Calculated properties

PBEsol predicts that the magnesium tantalum sulfide MgTa2S4 (Pnnm, no. 58) has a hole mass (harmonic mean over directions) of 0.567 m_e.

PBEsol gives GaAlBAs2P (P1, no. 1) (P1 order with 56% unlike pairs) (remark: doubtful: it relaxed to a cell whose proportions differ from the given one's by over 8%) a hole mass (harmonic mean over directions) of 0.225 m_e and an energy relative to the C2 order of -0.231 meV/atom.

PBEsol+D3(BJ) gives CdBi2S4 (R-3m) (+1.5% uniaxial strain along [1-100]) a hole mass (harmonic mean over directions) of 0.340 m_e, an energy relative to the unstrained cell of 1.253 meV/atom and a uniaxial stress, positive in tension of 1.185 GPa.

rev-vdW-DF2 predicts that PbSiO3 (Pmmn) (on the lattice of PbCO3) has a hole mass (harmonic mean over directions) of 1.087 m_e and a median energy of the optical transitions of 7.040 eV.

rVV10 predicts that krypton (P63/mmc, no. 194) has a hole mass (harmonic mean over directions) of 1.764 m_e.

HSE06 gives BTe (Fmm2) (+2.25% shear strain between [010] and [100]) (remark: doubtful) a hole mass (harmonic mean over directions) of 0.280 m_e.

GLLB-SC gives B6As5Sb (Cm) (+2% biaxial strain in the (001) plane, other dimensions held) a hole mass (harmonic mean over directions) of 0.246 m_e.

PBEsol predicts that the cadmium tin oxide Cd2Sn3O8 (C2/m, no. 12) (remark: doubtful) has a hole mass (harmonic mean over directions) of 2.615 m_e.